First-principles data

According to HSE06, ZrP2S6 [C2/m, monoclinic] has a calculated band-gap energy of 1.73 eV.

According to r2SCAN, BaNi2Cu2Au2ZnSn2 [Cmmm, orthorhombic] has a density of 8.83 g/cm^3, an energy relative to competing phases of 229 meV per atom, an energy of cohesion of 3.55 eV per atom and a DOS at EF of 0.42 per eV per atom.

At the HSE06 level, BeMnO2 [Pna2_1, orthorhombic] shows a calculated band-gap energy of 3.81 eV.

According to r2SCAN, BaLa2Se4(1 1 0) surface [I-42d, tetragonal] has an E_surf of 0.63 J m⁻².

At the r2SCAN+U level, Ba5Mn3Os2O15 [R-3m, rhombohedral] shows a density of 7.12 g/cm^3, an energy relative to competing phases of 14 meV per atom and a DOS at EF of 0.20 per eV per atom.

At the r2SCAN level, MnNb4Te4 [P4/m] shows a shear modulus of 8 GPa and a modulus of elasticity of 21 GPa.

At the r2SCAN+rVV10 level, NbCuSiSb [P4/nmm, tetragonal] shows a density of 7.82 g/cm^3, an energy relative to competing phases of 276 meV per atom, an energy of cohesion of 4.76 eV per atom and a DOS at EF of 0.39 per eV per atom.

According to r2SCAN+rVV10, GeW2S6 [P-3m1, trigonal] has a density of 6.27 g/cm^3, an energy relative to competing phases of 73 meV per atom and an energy of cohesion of 5.04 eV per atom.

According to r2SCAN, Ti2FeN [P4/nmm, tetragonal] has a net magnetization of 0.14 μ_B/atom.

According to r2SCAN, SrZrO3 [C222_1, orthorhombic] has a calculated band-gap energy of 3.99 eV.

According to r2SCAN+rVV10, Cu4OI2 [C2/m, monoclinic] has a net magnetization of 0.00 μ_B/atom.

According to r2SCAN, ZnAuF3 [P-1, triclinic] has a density of 7.99 g/cm^3, an energy relative to competing phases of 47 meV per atom, an energy of cohesion of 3.34 eV per atom and a DOS at EF of 0.04 per eV per atom.

According to r2SCAN+U, FeF3 [P4_12_12, tetragonal] has a net magnetization of 0.00 μ_B/atom.

At the r2SCAN level, Mo2N [Pmmn, orthorhombic] shows a net magnetization of 0.00 μ_B/atom.

At the r2SCAN level, Cd3Be2O5 [I4/mmm] shows a density of 7.04 g/cm^3, an energy relative to competing phases of 265 meV per atom, an energy of cohesion of 4.18 eV per atom and a DOS at EF of 0.04 per eV per atom.

At the the RPA on formation and cohesion (on r2SCAN's orbitals) level, KMoO2 [R-3m, rhombohedral] (remark: from bcc Mo and O2 molecules) shows a formation energy in the random phase approximation of -1.63 eV per atom.

According to r2SCAN+U, FeB3O6 [P6_3/mmc, hexagonal] has a density of 2.42 g/cm^3 and an energy relative to competing phases of 81 meV per atom.

At the r2SCAN level, ThScIr2 [Fm-3m, cubic] shows a density of 13.67 g/cm^3, an energy of cohesion of 6.88 eV per atom and a DOS at EF of 0.511 per eV per atom.

According to r2SCAN, IrV2O6 [C2/m] has a net magnetization of 0.17 μ_B/atom.

At the PBEsol+DMFT at 600 K with a fixed double counting, paramagnetic level, Nb7S8 [P3m1] shows a DMFT spectral gap in the paramagnetic state of 0.0 eV, a DMFT mass renormalization of 1.15, a Sommerfeld coefficient γ per formula unit from DMFT of 27.3 mJ/(mol K²), a maximum instantaneous local moment along a single axis (DMFT) of 1.70 Bohr magnetons and a largest persistent on-site moment along one axis in the paramagnetic DMFT solution of 0.22 Bohr magnetons.

According to r2SCAN, PbCuO2 [Imma, orthorhombic] has a bulk modulus K of 96 GPa.

According to r2SCAN, Sc2ZrNi3Si3 [P-6m2, hexagonal] has an E_form of -0.85 eV per atom.

According to HSE06, MgSO3·5H2O [P1] has a calculated min. direct gap of 6.68 eV.

According to DFT (HSE06), Ni6CrO8 [Fm-3m, cubic] (start: HSE06) has a HSE06 generalized Kohn–Sham gap underlying the G₀W₀ calculation of 2.08 eV.

At the r2SCAN+DMFT at 600 K level, NbV2O7 [Pa-3] shows a relative DMFT spectral weight of the magnetic ions at the poorer gap edge (taken as 0 for no gap or a gap set by a wide band) of 0.00 %.

According to r2SCAN+rVV10, Au2IrWSe6 [P2_1, monoclinic] has a net magnetization of 0.00 μ_B/atom.

At the r2SCAN+rVV10 level, BeSn2N2 [P21] shows a density of 6.13 g/cm^3, an energy relative to competing phases of 210 meV per atom and an energy of cohesion of 4.31 eV per atom.

According to r2SCAN, Au5BO4 [P2_1/c, monoclinic] has a net magnetization of 0.00 μ_B/atom.

According to r2SCAN, TiGe3N5 [P3m1, trigonal] has a volume per atom of 12.1 Å^3/atom.

At the HSE06 level, Cs6MgSn8 [Pa-3, cubic] shows a calculated min. direct gap of 1.90 eV and a calculated band gap with SOC of 1.81 eV.

At the r2SCAN level, TcAu2Tl5 [P2_1/m, monoclinic] shows an E_form of 0.01 eV per atom.

At the r2SCAN+rVV10 level, RuO4 [C2/c, monoclinic] shows an E_form of -0.69 eV per atom. Experiment gives it a formation enthalpy of -0.497 eV/atom (monoclinic, 298 K).